Crystal & Space group & System & Theory & Remark & Result \\
\hline
KBe₄Sb₃ & No. 123 & - & MACE-MPA-0 (machine-learned potential) & - & bulk elastic modulus 41 GPa \\
Cs2AcLaS3O & Pm & - & MACE-MPA-0+D3(BJ) (machine-learned potential) & - & G_VRH 16.27 GPa; Young's modulus (Voigt–Reuss–Hill average) 41.61 GPa; Poisson's ratio (Hill) 0.279; longitudinal sound velocity v_l (polycrystalline) 3.243 km/s; speed of sound (shear waves, polycrystal) 1.795 km/s; Θ_D (elastic) 190.4 K \\
Cs2HfSe3 & Cmcm & - & TASK & doubtful & orientationally averaged effective hole mass (harmonic average) 0.609 m_0 \\
NiZn₈ & No. 139 & on the lattice of NiAg8 & GGA-PBEsol & - & DOS within ~0.2 eV of E_F 0.424 states/eV per atom \\
Nb₂Ni & No. 69 & - & HSE06 & - & average volume per atom 15.2 Å³ per atom \\
Hg₃SnSeTe₃ & No. 123 & - & r²SCAN & without LO-TO splitting & top zone-centre optical mode 139 cm⁻¹ \\
ScLiO2 & R-3m & - & SevenNet-0 (machine-learned potential) & - & formation energy per atom -2.87 eV atom⁻¹ \\
chalcopyrite AgAlS2 & I-42d & - & GGA-PBEsol & - & c44 25.64 GPa; frequency of the highest optical mode at Γ in the computed cell 435.4 cm⁻¹; Poisson's ratio (Hill) 0.370; longitudinal sound velocity v_l (polycrystalline) 5.073 km/s; speed of sound (shear waves, polycrystal) 2.301 km/s; Θ_D (elastic) 281.4 K \\
Sr₂Li₂SSeF₂ & No. 99 & - & SevenNet-l3i5 (machine-learned potential) & - & bulk elastic modulus 52 GPa \\
LaAgInGa₂ & No. 44 & - & GGA-PBEsol & - & formation energy per atom -0.48 eV atom⁻¹ \\
Pb₂NiN₂ & No. 69 & - & r²SCAN+rVV10 & - & average volume per atom 17.5 Å³ per atom \\
Zr2ReRh & P4/mmm & - & HSE06 & doubtful & average v_F 5.050 10⁵ m/s \\